Simulation summary

gas-phase insertion TaH3Cp2 + SiHCl → TaH2(SiH2Cl)Cp2 by ωB97X-D3(BJ) → Ta-H distance (reacting bond in the first reactant) 1.77 Å, Ta-H Mayer bond order (reacting bond in the first reactant) 0.92, Hirshfeld charge on the Ta in the first reactant 0.25 e